Simulation summary

Formula  Symmetry  Case  Functional  Remark  Result  lab value
Bi2BrI3Cl2  -  2D sheet  PBE+D3(BJ)  doubtful: it includes the strain energy of another functional's geometry  ΔE_mix vs. isostructural 2D Bi2BrI5 and 2D Bi2BrCl5 4.857 meV/atom  -
CdI2-type MgI2  -  S replacing I (SI), 1 of 18 replaced  LAK  -  total spin magnetic moment of the cell 1 μ_B; max. atomic spin moment m_s 0.465 μ_B  -
Zr2TiSiO8  I-4m2  Bi replacing Ti (BiTi), 1 of 4 replaced  DFT (PBEsol)  -  calculated width of the largest electronic gap close to E_F 2.568 eV; calculated HOMO-LUMO energy gap ΔE_HL 0.406 eV  -
SnSi5C6  P3m1  neutral Si antisite on the C site (SiC) (site 5 of 6), cell size N_atoms = 48  DFT (PBEsol)  -  average displacement of first-nearest-neighbor atoms away from the defect site 0.226 angstrom; max. displacement of host atoms 0.302 angstrom  -
ilmenite NiTiO3(0001) surface  -  13.6 Å thin film  DFT (PBEsol)  not the ground state  specific surface energy 1.52 J/m²  -
PtZnGa2Al2  R3m  neutral Pt antisite on the Zn site (PtZn), cell size N_atoms = 24  DFT (PBE)  -  DOS within ~0.4 eV of E_F 0.328 states/eV per atom  -
AlBN2  -  sheet  DFT (PBE)  -  a 2.773 angstrom; lattice parameter b 4.998 angstrom; thickness between the outermost atoms 0.000 angstrom  -
trigonal LiNbO3(11-20) surface  -  5.2 Å thin film  DFT (PBE)  -  electron affinity 3.42 eV  LiNbO3 (R3c): electron affinity = 1.5 eV
MgPb4SnSe2S4  Pm  -  GLLB-SC  -  hole conductivity effective mass (directional harmonic mean) 0.155 m₀  -
La2Zn6Ge3  P-62m  -  r2SCAN meta-GGA  -  formation energy -0.52 eV atom⁻¹  -
FeSi-type RuSi  P213  (001) surface, 9.3 Å film  DFT (PBE)  -  electron work function 4.60 eV  -
Li2TaNbO6  R3  neutral F interstitial, 40-atom cell  DFT (PBEsol)  -  max. displacement of host atoms 0.262 angstrom  -
Bi2V2O7Cl  P1  far pair  r2SCAN meta-GGA  -  total spin magnetic moment of the cell 2 μ_B; max. atomic spin moment m_s 0.699 μ_B  -
Al2InN3  P-3m1  -  revTPSS  -  calculated bandgap energy 2.43 eV  -
SnGeSeTe  R3m  (11-20) surface, 4.2 Å film  DFT (PBE)  -  calculated E_g (direct) 1.363 eV  -
YNbSi4(010) surface  Amm2  3.7 Å thin film  DFT (PBE)  -  specific surface energy 1.56 J/m²  -
MgZnSe2  R3m  Ag replacing Zn (AgZn), 1 of 7 replaced  DFT (PBE)  -  a 4.155 angstrom; unit cell dimension c 20.47 angstrom; mean dopant–neighbour distance over the 4 closest atoms 2.649 angstrom; lattice volume change on a per-atom basis 1.039 %  -
tetragonal SnO  -  2D sheet, 1L  r2SCAN+rVV10  doubtful: it includes the strain energy of another functional's geometry  formation energy -1.37 eV atom⁻¹  -
Fe3N  P6322  C substituting for N, 25% C  DFT (PBEsol)  -  a 4.578 angstrom; unit cell dimension c 4.262 angstrom; mean dopant–neighbour distance over the 6 closest atoms 1.890 angstrom; lattice volume change on a per-atom basis 0.024 %  -
ZrNb3(010) surface  Cmmm  12.0 Å thin film  DFT (PBEsol)  -  specific surface energy 1.98 J/m²  -
rocksalt ScN(001) surface  Fm-3m  11.3 Å thin film  PET-OMAD-S (machine-learned potential)  -  specific surface energy 1.36 J/m²  -
SnHfO3  R-3  sheet, 2 layers  DFT-LDA  -  energy of cleavage 0.27 J/m²  -
Mn3As2(010) surface  C2/m  6.9 Å thin film  DFT (PBEsol)  -  net magnetic moment μ 1.33 μB/atom  -
dhcp Co(0001) surface  -  9.9 Å thin film  DFT (PBEsol)  -  net magnetic moment μ 1.70 μB/atom  -